First-principles data

## LaYSb in P4/nmm
PBEsol results
mean density of states in a window of roughly ±0.4 eV centred on EF: 1.142 states/eV per atom
maximum zone-centre phonon frequency ω_max of the modelled cell: 178.8 cm^-1

## Ti2ZrMoC4 in Pmmm
BEEF-vdW results
enthalpy of formation: -0.6 eV per atom

## Cu2MnSiS3Te in Cm
PET-OMat-S (machine-learned potential) results
remark: not the ground state
atomic volume: 20 A^3/atom

## ScAl2B2N5 in Imm2, on the lattice of GaAl2B2N5
HSE06 results
lowest Γ-point phonon frequency excluding acoustic modes (imaginary reported as negative): 136.3 cm^-1

## Ta2PtPd in Amm2, on the lattice of Zr2PtPd
optB88-vdW results
mean density of states in a window of roughly ±0.2 eV centred on EF: 1.296 states/eV per atom
mean Fermi speed: 2.249 10⁵ m/s

## Al2B6N5P3 in P3m1, -3% (0001) biaxial strain
r2SCAN results
lattice constant a: 2.864 Å
cell length c: 19.85 Å
volumetric mass density: 3.318 g/cc
average nearest-neighbour interatomic distance: 1.687 Å
shortest bond length from N to its first coordination sphere: 1.562 Å
distance from N to its farthest first-shell neighbor: 1.868 Å

## Ti2VNi in P4/mmm
mBEEF results
calculated VBM–CBM gap: 0.0 eV

## Ag2BrCl in Cmmm
GFN1-xTB (tight binding) results
remark: doubtful: it relaxed to a cell whose proportions differ from the given one's by over 8%
ΔH_mix relative to AgCl (P42/mnm) and AgBr (P42/mnm): -10.55 meV/atom

## Hf3WC4 in Pm-3m
HSEsol results
calculated VBM–CBM gap: 0.0 eV

## ScNiSi in P-62m
PET-OMat-S (machine-learned potential) results
lowest Γ-point phonon frequency excluding acoustic modes (imaginary reported as negative): 170.2 cm^-1

## LaTlOSe2 in Aem2
SevenNet-0+D3(BJ) (machine-learned potential) results
atomic volume: 23 A^3/atom

## CuTaN2 in R-3m
rSCAN results
hole conductivity effective mass (directional harmonic mean): 0.779 m_0